First-principles data

PBE+D4 run on SSe3Te4Zn8 [I-4m2] finished: conduction-band effective mass = 0.10 m_0
PBEsol run on Cd2MgS3TeZn [Pm] finished: conduction-band effective mass = 0.15 m_0
r2SCAN+rVV10 run on 2H-S2Sn, free-standing 2D crystal, N = 2 layers finished: conduction-band effective mass = 0.39 m_0
r2SCAN+rVV10 run on ordered Si0.25Ge0.75O2 [P3] finished: conduction-band effective mass = 0.51 m_0
PBE+D4 run on ordered CdSe0.25S0.75 [P-43m] finished: conduction-band effective mass = 0.10 m_0
PBEsol+D3(BJ) run on rhombohedral Bi2Se3 [R-3m] finished: conduction-band effective mass = 0.12 m_0 [lab value: electron mass = 0.155 m_e]
r2SCAN run on Cd2Hg2MgTe6Zn [C2] finished: conduction-band effective mass = 0.08 m_0
optB86b-vdW run on ordered GaTe0.5Se0.5 [P-3m1], free-standing 2D crystal, N = 3 layers finished: conduction-band effective mass = 0.13 m_0
PBEsol run on ordered ZnSe0.5Te0.5 [P2] finished: conduction-band effective mass = 0.06 m_0
r2SCAN+D3(BJ) run on PtS4Sn [C2/m], free-standing 2D crystal, layer count 1 finished: conduction-band effective mass = 0.50 m_0
LDA+U run on HfO6Sr2Ti [I4/m] finished: conduction-band effective mass = 0.75 m_0
mBJ run on In2SiGeO7 [Cm] finished: conduction-band effective mass = 0.39 m_0
LDA run on β-GaS [P63/mmc], sheet, 2 layers finished: conduction-band effective mass = 0.50 m_0
PBE run on O6Si2Sn [C222] finished: conduction-band effective mass = 0.63 m_0
WC run on SSeW [R3m], free-standing 2D crystal, N = 3 layers (remark: doubtful) finished: conduction-band effective mass = 0.65 m_0
vdW-DF run on Mg9Zn2CdO12 [C2/m] finished: conduction-band effective mass = 0.35 m_0
revPBE run on Hf2N2S [P63/mmc] finished: conduction-band effective mass = 0.44 m_0
PBE run on Ba7S12SrZn4 [Pm] finished: conduction-band effective mass = 0.50 m_0
r2SCAN+D3(BJ) run on HfS4Se2Zr2 [Cm] (remark: doubtful) finished: conduction-band effective mass = 0.60 m_0
LDA run on MoS6Se2W3 [Cm], free-standing 2D crystal, layer count 1 finished: conduction-band effective mass = 0.50 m_0
r2SCAN run on ordered Cs0.5Na0.5F [R-3m] finished: conduction-band effective mass = 0.45 m_0
r2SCAN run on Al6Ga4InN12Sc [P1] finished: conduction-band effective mass = 0.27 m_0
PBEsol run on Au2ClI5Rb2 [Cm] finished: conduction-band effective mass = 0.14 m_0
PBE+D3(BJ) run on Al4BiSb3 [Pmm2] (remark: doubtful) finished: conduction-band effective mass = 0.15 m_0
GLLB-SC run on CdF6H2Mg3 [C2/m] finished: conduction-band effective mass = 1.69 m_0
PBE run on Cl3I3K2Re [Fmm2] (remark: doubtful) finished: conduction-band effective mass = 1.16 m_0
LDA (VWN) run on CdCl6Pb2 [P-31m] finished: conduction-band effective mass = 0.37 m_0
PBE+D3(BJ) run on BaF4Sn [P4/nmm], free-standing 2D crystal, N = 2 layers finished: conduction-band effective mass = 0.46 m_0
AM05 run on Ge2O8SiSn [P-1] finished: conduction-band effective mass = 0.24 m_0
r2SCAN run on CaO3Zr [I4/mcm] finished: conduction-band effective mass = 0.84 m_0
PBEsol run on Mg2SSeTe2Zn2 [Pm] finished: conduction-band effective mass = 0.15 m_0
r2SCAN run on brucite-type CdH2O2 finished: conduction-band effective mass = 0.33 m_0